[HSE06] In4GaSb5 [Imm2], -1.2% biaxial strain in the (001) plane: computed smallest direct gap = 0.315 eV [lab value: unstrained Ga0.2In0.8Sb (alloy, F-43m): band gap 0.23 eV (polycrystal, 300 K, electrical and optical)]